When CaZn2Al (R-3m) (on the lattice of CaCu2Al) is calculated with r2SCAN meta-GGA, the resistivity at 300 K is 17.3 μΩ cm.

We ran r2SCAN meta-GGA on ZrTi3Si4 (Pm) and found that its resistivity at 300 K is 22.3 μΩ cm.

When MAX-phase Ti2CGe (+1% biaxial strain in the (10-10) plane) is calculated with DFT (PBEsol), the resistivity at 300 K is 16.8 μΩ cm. Experiment gives unstrained Ti2CGe (211 MAX phase, P63/mmc) a resistivity of 30 μΩ cm (300 K).

When MoIr2 (Cmcm) is calculated with r2SCAN meta-GGA, the resistivity at 300 K is 18.6 μΩ cm.

When MoW (Amm2) is calculated with DFT (PBEsol), the resistivity at 300 K is 5.5 μΩ cm.

When LaAgCuGa3 (P-6m2) is calculated with DFT (PBEsol), the resistivity at 300 K is 19.9 μΩ cm.

We ran r2SCAN meta-GGA on LaZn2Ge2 (C2/m) and found that its resistivity at 300 K is 38.8 μΩ cm.

We ran r2SCAN meta-GGA on Mg3RhCu2 (P-3m1) and found that its resistivity at 300 K is 7.3 μΩ cm.

When Ir2Ag (I4/mmm) is calculated with r2SCAN meta-GGA, the resistivity at 300 K is 11.4 μΩ cm.

When WRuAl2 (Ama2) is calculated with r2SCAN meta-GGA, the resistivity at 300 K is 132.3 μΩ cm.

When IrCu3 (P-6m2) is calculated with DFT (PBEsol), the resistivity at 300 K is 8.6 μΩ cm.

We ran DFT (PBEsol) on YAu2Mg2 (I4/mmm) (on the lattice of YAu2Al2) and found that its resistivity at 300 K is 19.6 μΩ cm.

We ran DFT (PBEsol) on Ta2CoAl3 (R-3m) (at 7.5 GPa) and found that its resistivity at 300 K is 31.7 μΩ cm.

We ran r2SCAN meta-GGA on TiMoCu (P4/nmm) (+1.5% biaxial strain in the (100) plane) and found that its resistivity at 300 K is 13.5 μΩ cm.

When Zr3W (Immm) (on the lattice of Ta3W) is calculated with DFT (PBEsol), the resistivity at 300 K is 30.0 μΩ cm.

We ran DFT (PBEsol) on TiW3Si8 (Pmmm) and found that its resistivity at 300 K is 17.5 μΩ cm.